{"formula": "BiGaCo2Nb2", "sg": "I-42d", "xc": "SCAN", "remark": "doubtful: it includes the strain energy of another functional's geometry", "formation energy [eV per atom]": -0.3}
{"formula": "Sc2RhCoGa4", "sg": "Amm2", "xc": "LDA", "computed band gap [eV]": 0.0}
{"formula": "Mg4WTe3O16", "sg": "C2", "case": "-1% biaxial strain in the (001) plane", "xc": "RS-DDH", "computed band gap [eV]": 5.1}
{"formula": "Cu5Pt4Co3", "sg": "P3m1", "xc": "SevenNet-0 (machine-learned potential)", "shear modulus (Hill average) [GPa]": 38.03, "Young's modulus (Hill average) [GPa]": 105.7, "elastic constant C11 [GPa]": 269.2, "elastic constant C12 [GPa]": 168.7, "elastic constant C13 [GPa]": 94.89, "elastic constant C33 [GPa]": 216.9}
{"formula": "BiTi2Sc2Sb", "sg": "I4mm", "xc": "HSE06", "density of states within about 0.2 eV of the Fermi level [states/eV per atom]": 0.676}
{"formula": "Sr4SeTe3", "sg": "Cmmm", "case": "uniaxial [100] strain of -2.4%", "xc": "r2SCAN", "volume [Å³ per atom]": 36}
{"formula": "Ta2Pt2SiGe", "sg": "Pm", "xc": "AM05", "remark": "doubtful: it includes the strain energy of another functional's geometry", "formation energy [eV per atom]": -0.5}
{"formula": "In3Cu2Ti3", "sg": "P-62m", "xc": "SevenNet-0 (machine-learned potential)", "volume [Å³ per atom]": 18}
{"formula": "AgCuSc2O4", "sg": "C2/m", "xc": "HSE06", "computed band gap [eV]": 3.6}
{"formula": "Au9CuAg2", "sg": "C2/m", "case": "+1.5% isotropic strain within the (100) plane", "xc": "SevenNet-0 (machine-learned potential)", "energy relative to the unstrained cell [meV/atom]": 1.727, "mean in-plane stress, positive in tension [GPa]": 1.078}
{"formula": "GaTi3N2", "sg": "P6_3/mmc", "case": "under 5 GPa", "xc": "MGGAC", "density of states within about 0.4 eV of the Fermi level [states/eV per atom]": 0.455}
{"formula": "TaSn2ScO6", "sg": "Fm-3m", "xc": "LDA", "computed smallest direct gap [eV]": 1.814}